Simulation summary

Calculations on copper(I) tetracyanoborate (space group P-43m) with DFT-r2SCAN yield a static relative permittivity of 3.3. With DFT-HSE06, we obtain for RbNaTiO3 (space group C2/c) a static relative permittivity of 10.1.